When ordered Si0.5Sn0.25Ge0.25 in Cm, No. 8 is calculated with PBE (remark: doubtful: it includes the strain energy of another functional's geometry), the mixing enthalpy with respect to P63mc SiSn and P63mc SiGe is 14.93 meV/atom.